## Be3P2 (space group I-42d)
r²SCAN+rVV10 results
density: 2.26 g/cm^3
ΔE vs. competing phases: -92 meV/atom
E_coh: 4.08 eV per atom
measured: Be3P2 (α, Ia-3): density = 2.25 g/cm³

## NiPd(BO₃)₂ (space group No. 148)
r²SCAN+U results
enthalpy of formation: -1.8 eV per atom

## HgBe4TeSe3 (space group P3m1), temperature: 300
Boltzmann equation in PET-MAD, on a structure that the potential relaxed and DFT didn't results
four-phonon scattering fraction for heat-carrying phonons at 300 K (BTE, MLIP): 8.8 %
Λ_50 at 300 K (phonon BTE, MLIP): 42.5 nm
aa component of the lattice thermal conductivity tensor at 300 K (phonon Boltzmann equation, ML interatomic potential): 18.96 W/(m·K)
bb component of the lattice thermal conductivity tensor at 300 K (BTE with MLIP force constants): 18.96 W/(m·K)
lattice thermal conductivity along [001] at 300 K obtained by solving the BTE with MLIP force constants: 3.24 W/(m·K)

## Ge3TeSe2 (space group C2/m)
r²SCAN+rVV10 results
bulk modulus K: 29 GPa